Calculated properties

formula & symmetry & system & theory & remark & result \\
\hline
Ru$_{2}$GeSn(110) surface & No. 123 & 4.4 Å film & HSE06 hybrid DFT & doubtful: it includes the strain energy of another functional's geometry & specific surface energy 1.50 J/m² \\
Hf$_{2}$STe$_{3}$ & No. 164 & - & DFT-LDA & - & computed energy band gap 0.00 eV \\
MnCo4Pd & P2/m & (110) surface, 6.6 Å film & r2SCAN meta-GGA & - & magnetization M 2.01 Bohr magnetons per atom \\
MgCd5Te6 & P-4m2 & neutral Mg-on-Cd antisite (site 1 of 3), 24-atom cell & r2SCAN+D3(BJ) & - & computed largest gap near E$_{F}$ 1.579 eV; computed E$_{LUMO}$ − E$_{HOMO}$ 1.579 eV \\
Ta$_{4}$Al$_{2}$CN(11$\bar{2}$0) surface & No. 164 & 6.0 Å film & SevenNet-0 (machine-learned potential) & - & specific surface energy 2.18 J/m² \\
Cr$_{2}$AgS$_{4}$ & No. 141 & neutral native Ag interstitial ($\mathrm{Ag_{i}}$), 28-atom cell & r2SCAN meta-GGA & - & density of states within about 0.4 eV of the Fermi energy 0.366 states/eV per atom; spin polarization P close to the Fermi level 60.98 %; net magnetic moment of the simulation cell (spin only) 21.23 Bohr magnetons; maximum atom-resolved spin moment 2.875 Bohr magnetons \\
Co$_{3}$Cu$_{2}$Al$_{8}$ & No. 65 & Rh substituting for Co ($\mathrm{Rh_{Co}}$) (8-fold site), 1 in 6 & r2SCAN meta-GGA & - & substitutional energy -1.36 eV \\
HfNiSi$_{2}$(100) surface & No. 129 & 14.6 Å film & TM & - & computed energy band gap 0.00 eV \\